{"formula": "AgSnP2Se6", "sg": "C2", "xc": "r2SCAN", "lowest of the three principal plasma energies [eV]": 1.26, "solar-weighted absorptance of a planar surface [%]": 72, "LSPR quality factor −ε′/ε″ (λ = 633 nm)": 0.00, "reflectivity at 633 nm [%]": 33, "visible light transmission (VLT) at 10 nm film thickness [%]": 47, "reflectance contrast between polarisations at 633 nm [points]": 9}
{"formula": "Cu2CaSi", "sg": "P63/mmc, #194", "case": "wavelength: 555, thickness: 10", "xc": "PBEsol", "lowest of the three principal plasma energies [eV]": 3.72, "intermediate-to-maximum principal plasma frequency ratio": 1, "reflectivity at 555 nm [%]": 49, "LSPR quality factor −ε′/ε″ (λ = 555 nm)": 0.27, "L* value": 76, "color coordinate a*": 5}
{"formula": "BaMg2Hg2", "sg": "I4/mmm", "case": "wavelength: 555, thickness: 10", "xc": "PBEsol", "lowest of the three principal plasma energies [eV]": 4.83, "intermediate-to-maximum principal plasma frequency ratio": 1, "reflectivity at 555 nm [%]": 67, "LSPR quality factor −ε′/ε″ (λ = 555 nm)": 1.03, "L* value": 86, "color coordinate a*": 0.00}
{"formula": "Ca4Ga3Si5", "sg": "Pmm2", "case": "wavelength: 555, thickness: 10", "xc": "PBEsol", "lowest of the three principal plasma energies [eV]": 3.11, "intermediate-to-maximum principal plasma frequency ratio": 0.77, "reflectivity at 555 nm [%]": 42, "LSPR quality factor −ε′/ε″ (λ = 555 nm)": 0.00, "L* value": 72, "color coordinate a*": -4}
{"formula": "Nb2TiC", "sg": "I4/mmm, #139", "case": "wavelength: 450, thickness: 10", "xc": "PBE", "lowest of the three principal plasma energies [eV]": 3.34, "reflectivity at 450 nm [%]": 53, "LSPR quality factor −ε′/ε″ (λ = 450 nm)": 0.00, "L* value": 77, "color coordinate a*": 1, "yellowness (b*)": -3}
{"formula": "RbCd2Bi2", "sg": "I4/mmm", "xc": "r2SCAN+rVV10", "lowest of the three principal plasma energies [eV]": 2.82, "solar-weighted absorptance of a planar surface [%]": 58, "LSPR quality factor −ε′/ε″ (λ = 1550 nm)": 0.63, "reflectivity at 1550 nm [%]": 67, "reflectance contrast between polarisations at 1550 nm [points]": 27}
{"formula": "dysprosium disulfide", "sg": "P4/nmm, #129", "xc": "r2SCAN", "lowest of the three principal plasma energies [eV]": 0.18, "solar-weighted absorptance of a planar surface [%]": 45, "visible light transmission (VLT) at 200 nm film thickness [%]": 9, "intermediate-to-maximum principal plasma frequency ratio": 1}
{"formula": "TaNI", "sg": "Pmmn, #59", "xc": "r2SCAN+rVV10", "lowest of the three principal plasma energies [eV]": 0.39, "solar-weighted absorptance of a planar surface [%]": 58, "LSPR quality factor −ε′/ε″ (λ = 633 nm)": 0.00, "reflectivity at 633 nm [%]": 48}